DFT results

With r2SCAN meta-GGA, we obtain for Rb2KPdCl4F2 [C2/m] a volume of 25.5 Å³ per atom.
Calculations on CaFeO4 [I41/a] with SevenNet-0 (machine-learned potential) yield a volume of 12.4 Å³ per atom.
With r2SCAN meta-GGA, we obtain for cubic KLiRbIrH₆ [F4̄3m, No. 216] a volume of 14.2 Å³ per atom.
Calculations on tetragonal Cs₆Au₄BrCl [I4/mmm, No. 139] with GGA-PBEsol yield a volume of 36.2 Å³ per atom.
Calculations on MgO2 [Pa-3] (-0.5% biaxial strain in the (001) plane) with MACE-MPA-0 (machine-learned potential) yield a volume of 9.8 Å³ per atom.
Calculations on rhombohedral Cd₄Zn₃S₆Se [R3m, No. 160] (pressure: 3 GPa) with GGA-PBEsol yield a volume of 21.8 Å³ per atom.
With r2SCAN+SOC, we obtain for trigonal SnHgS₂ [P3m1, No. 156] (uniaxially strained by +0.5% along [112̄0]) (remark: doubtful: it relaxed to a cell whose proportions differ from the given one's by over 8%) a volume of 28.0 Å³ per atom.
With optB88-vdW, we obtain for orthorhombic Hg₄S₃Se [Pmn2₁, No. 31] a volume of 26.8 Å³ per atom.
Calculations on monoclinic SrCaN₄ [C2, No. 5] with GGA-PBEsol yield a volume of 13.7 Å³ per atom.
Calculations on tetragonal Sc₂ZrNbGe₂ [P4̄m2, No. 115] with r2SCAN meta-GGA yield a volume of 19.9 Å³ per atom.
Calculations on rhombohedral InAl₄PSb₄ [R3m, No. 160] with r2SCAN meta-GGA yield a volume of 28.6 Å³ per atom.
Calculations on trigonal Zr₃S₃Se₂Te [P3m1, No. 156] (biaxial ε_∥ = -0.8%, (0001) plane) with HSE06+D3(BJ) yield a volume of 22.9 Å³ per atom.
With Stillinger-Weber (force field), we obtain for monoclinic CdHgSTe [Cm, No. 8] a volume of 29.1 Å³ per atom.
Calculations on cubic Y₂Ir₆B [Fm3̄m, No. 225] with r2SCAN+rVV10 yield a volume of 15.2 Å³ per atom.
Calculations on GeSi2 [P-3m1] (-3% biaxial strain in the (0001) plane) with Tersoff (force field) yield a volume of 19.9 Å³ per atom.
Calculations on Ba2Sr2Bi2O [I4/mmm] with HSE12+SOC yield a volume of 34.9 Å³ per atom.